First-principles data

the elementary step P2* → 2 P* on RhAl(110) with mixed Al/Rh termination was studied in harmonic transition-state theory on rev-vdW-DF2 (remark: this method missed its lab check on barriers; an adsorbate's atoms are at most weakly bonded to each other), where its log10 of the rate constant of the forward reaction in s⁻¹ at 200 °C equals 3.9, its log10 of the rate constant of the forward reaction in s⁻¹ at 300 °C equals 5.4 and its log10 of the rate constant of the forward reaction in s⁻¹ at 400 °C equals 6.5.
Within transition-state theory on HSE06-D3(BJ)//r²SCAN+rVV10, the reaction O-H* + Hf(NMe2)4 → O-Hf(NMe2)3* + HNMe2 (Hf(NMe2)4 = tetrakis(dimethylamido)hafnium) at a full inhibitor layer of pyridine (bound by pyridine + H* → C5H6N*; 1.4 per nm²), less one molecule per cell, on non-crystalline TiO2 with 4.1 surface OH groups per square nanometer (1.46 nm² slab cell, gas phase at 10 Pa) (remark: not checked against measurements; one patch of a glass that a learned potential made; with estimated vibrations) is found to have a −kB d ln k_des/d(1/T) of the gaseous product at 250 °C of 1.25 eV and a base-10 logarithm of the product desorption rate constant in s⁻¹ at 250 °C of 6.0.
Within PBE0-D3(BJ)//ωB97X-D3(BJ), gaseous ZrBr4 (name: zirconium tetrabromide) (remark: not checked against measurements) is found to have an adiabatic ionization potential of 10.21 eV, a vertical electron affinity of 1.35 eV, an electron affinity (adiabatic) of 1.78 eV and an anion VDE of 2.19 eV.
Within r²SCAN+rVV10, the reaction Hf(CH3)* + 3 F* → Hf vacancy + HfF3(CH3)(g) at a top Hf atom (originally bonded to 6 F) on (100) facet of HfF4 (1.52 nm² supercell) (remark: not checked against measurements) is found to have an E_des(etch product) of 3.57 eV.